Computed values

CaPtO3 (R-3); r²SCAN; occupation n_5d per Pt atom 7.6; barycentre of the filled part of the Pt 5d band referenced to the valence band edge E$_{v}$ -3.65 eV; occupation n_2p per O atom 5.0; barycentre of the filled part of the O 2p band referenced to the valence band edge E$_{v}$ -3.47 eV
SrLaO$_{2}$I (Cmcm); r2SCAN+rVV10; rigidity modulus 21.0 GPa; modulus of elasticity in tension 53.5 GPa; ν 0.28; crystallographic density D$_{x}$ 5.34 g/cm^3; bulk modulus −V(∂P/∂V) 37.3 GPa; universal anisotropy 2.3
Ca$_{2}$ZrTiAs$_{4}$ (P2/m); r²SCAN; K$_{0}$ 77 GPa
Mg4PdAg2 (R-3m); r²SCAN; occupation n_4d per Pd atom 9.7; E$_{F}$-referenced center of mass of the occupied Pd 4d partial DOS -3.06 eV; occupation n_4d per Ag atom 9.9; E$_{F}$-referenced center of mass of the occupied Ag 4d partial DOS -5.48 eV
C13H11NO3S (P-1); r2SCAN+rVV10; magnitude of C$_{Q}$(S) 35.1 MHz; maximum sulfur nuclear quadrupole resonance (NQR) frequency 19.9 MHz
Ag$_{8}$P (I4/mmm); r²SCAN; occupation n_4d per Ag atom 9.9; E$_{F}$-referenced center of mass of the occupied Ag 4d partial DOS -4.72 eV; occupation n_3p per P atom 4.1; E$_{F}$-referenced center of mass of the occupied P 3p partial DOS -3.23 eV
AgAu$_{5}$Zn$_{4}$ (P4/mmm); r²SCAN; density of states at the Fermi level with spin-orbit coupling 0.25 per eV per atom
V$_{2}$WRu$_{9}$ (R3m); r²SCAN; first-neighbor distance r(V–Ru) 2.60 Å; closest Ru–Ru contact distance 2.63 Å; first-neighbor distance r(W–Ru) 2.64 Å
Y$_{3}$Ga$_{2}$Sn$_{3}$ (Cmcm); r²SCAN; R at λ = 450 nm 54 %; R at λ = 550 nm 56 %; R at λ = 633 nm 57 %; R at λ = 650 nm 58 %
Sr$_{2}$VWO$_{6}$ (C2/m); r2SCAN+U; magnitude of C$_{Q}$(V) 7.48 MHz; maximum vanadium nuclear quadrupole resonance (NQR) frequency 1.59 MHz; principal EFG component V$_{zz}$ at the W site -3.10 ×10²¹ V/m²; EFG asymmetry parameter η at the W site 0.76
Zr$_{4}$MnIr$_{3}$ (I4/mmm); r²SCAN; magnitude of m$_{s}$(Zr) with SOC 0.16 Bohr magnetons; magnitude of m$_{s}$(Mn) with SOC 3.54 Bohr magnetons; net spin magnetic moment including spin–orbit interaction 3.02 μB per formula unit
ScPt$_{3}$Ga$_{2}$ (P6$_{3}$/mmc); r²SCAN; cell volume per atom 16.0 Å³ per atom
Sr6Al7O16F (I-42d); r²SCAN; distance to the convex hull 1 meV/atom; E$_{coh}$ per atom 6.08 eV per atom; crystallographic density D$_{x}$ 3.52 g/cm^3
Y$_{2}$GeSi (Amm2); r²SCAN; average Bader volume per Y atom 16.9 Å3; average Bader volume per Ge atom 27.8 Å3; average Bader volume per Si atom 27.4 Å3
CePrSbO$_{2}$ (I4mm); HSE06 (remark: 4f moments left out); max abs(m) in Ce atomic spheres 0.83 Bohr magnetons
C$_{12}$H$_{10}$CuN$_{6}$O$_{3}$ (P-1); r2SCAN+rVV10; distance to the convex hull 255 meV/atom; E$_{coh}$ per atom 5.06 eV per atom; crystallographic density D$_{x}$ 1.92 g/cm^3